Simulation summary

HgFePuO6 in P-31c, #163 by r²SCAN+U => electric field gradient V_zz at Hg -1.65 ×10²¹ V/m², EFG asymmetry parameter η at the Hg site 0.00, Hg quadrupolar coupling constant C_Q (absolute value) 15.4 MHz, frequency of the uppermost Hg NQR line 7.70 MHz
Th2IrI2 in C2/m, #12, 193Ir Mössbauer effect by r²SCAN+rVV10 => quadrupolar splitting for Ir 3.45 mm/s, electric field gradient V_zz at Ir 19.6 ×10²¹ V/m², EFG asymmetry parameter η at the Ir site 0.95
amorphous Sc0.8Si0.2O1.6 on 4H-SiC by DFT-r2SCAN (remark: a learned potential made the glass) => insulator mass density ρ 3.435 g cm⁻³, high-frequency dielectric constant of the insulator 3.733
PtAgZn4 in C2/m, #12 by DFT-r2SCAN => electric field gradient V_zz at Pt 8.54 ×10²¹ V/m², EFG asymmetry parameter η at the Pt site 0.53
D-type Ho2S3 by DFT-r2SCAN => polaron-renormalized hole effective mass 1.5 m₀
NaLiPdF5 in C2/c by r²SCAN shifted to the HSE06 gap => Abbe's number 6.5
Bi3B5O12 in Pnma, #62, Ge_B defect, 4c site (0.2, 0.25, 0.99), most favorable growth conditions for this defect by r²SCAN+rVV10 with HSE06 band edges (remark: further charges may be stable) => ΔH_f (E_F = E_VBM + E_g/2) 0.70 eV
Zr3Au2Al4 in C2/m, #12, 197Au Mössbauer effect by DFT-r2SCAN => quadrupolar splitting for Au 1.33 mm/s, electric field gradient V_zz at Au 12.6 ×10²¹ V/m², EFG asymmetry parameter η at the Au site 0.06
CePuPBr2 in P3m1 by r²SCAN+rVV10 => ε_2^inter(3 eV) 4.6, ε_2^inter(5 eV) 4.1
Cu4HgF12 in Immm by DFT-r2SCAN => Hg quadrupolar coupling constant C_Q (absolute value) 141 MHz, frequency of the uppermost Hg NQR line 71.0 MHz
MgAuGa2 in Cmcm, #63 by DFT-r2SCAN => electric field gradient V_zz at Au -4.51 ×10²¹ V/m², EFG asymmetry parameter η at the Au site 0.13
Ca11Re4O24 in I41, #80 by DFT-r2SCAN => universal anisotropic index 0.50
collinsite (Ca2Mg(PO4)2·2H2O), H_i defect by DFT-HSE06 => (+1/-1) level relative to the valence band maximum 4.55 eV, (+1/-1) level's depth below the conduction band minimum 2.92 eV
NiPt2Zn in Pmmm by DFT-r2SCAN => electric field gradient V_zz at Pt 12.1 ×10²¹ V/m², EFG asymmetry parameter η at the Pt site 0.05
Ba8NiAu2Zn in P2/m, #10, 197Au Mössbauer effect by DFT-r2SCAN => quadrupolar splitting for Au 0.24 mm/s, electric field gradient V_zz at Au 2.16 ×10²¹ V/m², EFG asymmetry parameter η at the Au site 0.52
KSn4(PO4)3 in R3c, #161, temp. 300 K by DFT-r2SCAN => four-phonon share of heat-carrying phonon scattering in per cent 13, coherences' conductivity κ_C as a percentage of total lattice thermal conductivity 22